Simulation summary

Within r2SCAN + one-dimensional multiphonon theory with HSE06 coupling, Be substituting for C in 4H-SiC (quasi-cubic (k) C site, total magnetic moment 0 μB for q = +2 and 1 μB for q = +1, metastable configuration for q = +1) (remark: it has rearranged away from the named sites; one charge is never the lowest (negative U); such values missed their lab check badly, and real capture can be far faster) is found to have a hole-capture cross section of the +1 charge state at room temperature, direct multiphonon process of 3.4e-19 cm².
Within r2SCAN + one-dimensional multiphonon theory with HSE06 coupling, S substituting for O in m-HfO2 (at the O site with 3 Hf neighbors (average distance 2.08 Å), spin moment 0 μB in the +6 charge state and 1 μB in the +5 charge state, with the +5 charge state in a metastable structure) (remark: it has rearranged away from the named sites; the same atoms are lower as another defect; one charge is never the lowest (negative U); an unsure charge correction; the carrier changes its orbital on the way; from an extrapolated curve; other routes probably dominate; such values missed their lab check badly, and real capture can be far faster) is found to have an electron trapping cross-section at room temperature, direct multiphonon mechanism, trap charge +6 before capture of 1.1e-17 cm².
A vacant O site in alpha-quartz SiO2 (spin state with total moment 0 μB for defect charge 0 and 1 μB for defect charge -1) was studied in DD-r2SCAN + one-dimensional multiphonon theory with HSE06 coupling (remark: the same atoms are lower as another defect; from an extrapolated curve; such values missed their lab check badly, and real capture can be far faster), where its electron trapping cross-section at room temperature, direct multiphonon mechanism, trap charge 0 before capture equals 1.9e-17 cm².
Ge substituting for N in wurtzite GaN (spin state with total moment 1 μB for defect charge 0 and 0 μB for defect charge -1) was studied in r2SCAN + one-dimensional multiphonon theory with HSE06 coupling (remark: other routes probably dominate; such values missed their lab check badly, and real capture can be far faster), where its electron trapping cross-section at room temperature, direct multiphonon mechanism, trap charge 0 before capture equals 2.4e-20 cm².